Calculated properties

When Fe on Si's site in beta-Si3N4 (P63/m) (charge -1, spin 5/2, about Cs symmetry, nucleus: N with 2 Si at 1.69 Å and 1 Fe at 1.90 Å, 1.9 Å from the atom with the most spin) is calculated with PBEsol on HSE06 geometries, the isotropic part of the nitrogen-14 hyperfine tensor is 5.11 MHz, the nitrogen-14 anisotropic hyperfine parameter (A∥ − a)/2 is -0.96 MHz, the ¹⁴N nuclear quadrupole coupling constant is -1.12 MHz and the Voronoi spin population of the atom is 0.220 electrons.
When a N vacancy (V$_{N}$) in wurtzite gallium mononitride (charge 0, spin 1/2, about Cs symmetry, nucleus: N with 4 Ga at 1.94 to 1.95 Å, 3.82 Å from the atom with the most spin, mean of 2 alike) is calculated with DD-PBE0 on HSE06 geometries, the isotropic part of the nitrogen-14 hyperfine tensor is 21.1 MHz, the nitrogen-14 anisotropic hyperfine parameter (A∥ − a)/2 is 1.67 MHz and the Voronoi spin population of the atom is 0.039 electrons.
We ran r2SCAN on HSE06 geometries on an aluminum–nitrogen divacancy (V$_{Al}$–V$_{N}$) in wurtzite aluminium nitride (charge -1, spin 1/2, about Cs symmetry, nucleus: N with 4 Al at 1.85 to 1.91 Å, 1.85 Å from the atom with the most spin, mean of 2 alike, the lower in isotropic coupling's size of 2 such) (remark: in a test radical the isotropic part was over 25% off the all-electron value) and found that its isotropic part of the nitrogen-14 hyperfine tensor is 5.91 MHz and its nitrogen-14 anisotropic hyperfine parameter (A∥ − a)/2 is 1.44 MHz.